Formula, Space group, Method, Remark, Highest phonon wavenumber at q = 0 (without LO–TO splitting) [cm^-1]
In2Al3NP4, R3m, GFN1-xTB (tight binding), without LO-TO splitting, 520